Computed values

tantalum zirconium titanium oxide (TaZr₂TiO₈) (C2/m)
functional: r2SCAN
magnetization M: 0.08 μB/atom

Ti-Nb-Mo-Co compound TiNb₂Mo₃Co₇ (R3m)
functional: PBE
density of states within about 0.4 eV of the Fermi energy: 1.300 states/eV per atom
near-EF spin polarization: -4.87 %
largest local magnetic moment (spin contribution): 1.087 μB

Ca₂Sr₂As₂O (Imm2)
functional: PBEsol
ρ: 4.079 g cm⁻³
avg. NN distance rNN: 2.627 Å
lattice constant a: 4.589 Å
lattice constant b: 4.706 Å
unit-cell edge length c: 15.88 Å
As-site bond length averaged over the 9 nearest neighbours: 3.232 Å

ordered GeS₀.₂₅Se₀.₂₅Te₀.₅ (Pm)
functional: optB88-vdW
CBM effective mass: 0.35 m_e